Calculated properties

ScGa3O6 [Cm, monoclinic], neutral vacant O site (next to 3 Ga), 30-atom host supercell, chemical potentials taken from the elemental phases
functional: PBE
E_f: 3.95 eV

Ni3In2Sb2 [C2/m, monoclinic], (001) surface, 5.1 Å thick
functional: PET-OMat-S (machine-learned potential)
E_surf: 0.80 J/m^2

fluorite-type PtSn2, (111) surface, 15.1 Å thick
functional: PBE
average distance from each atom to its closest neighbor: 2.801 Å
extent of the slab's atomic coordinates along the surface normal: 13.23 Å
smallest interatomic separation: 2.743 Å

SnSi2Ge3 [P2, monoclinic], B replacing Si (site 1 of 3), 1 in every 8 substituted
functional: PET-OMat-S (machine-learned potential)
energy of substitution: 0.84 eV

HfZr2TiSi4 [Pm, monoclinic], neutral vacant Hf site, supercell size: 32 atoms
functional: r²SCAN
average DOS within approximately ±0.4 eV of the Fermi level: 0.394 states/eV per atom

Al4P2S3 [P-6m2, hexagonal]
functional: PBE+D3
remark: doubtful
average DOS within approximately ±0.4 eV of the Fermi level: 0.180 states/eV per atom

LiSbSe2 [R-3m, rhombohedral]
functional: PBEsol
lattice parameter along the a axis: 4.006 Å
c-axis lattice parameter: 19.34 Å

ScGaAl2P4 [P4/mmm, tetragonal], neutral Ga-on-Sc antisite defect, (001) biaxial strain ε = +3%, 32-atom cell, relative to the pure elements
functional: vdW-DF-cx
remark: doubtful: it includes the strain energy of another functional's geometry
E_f: 3.07 eV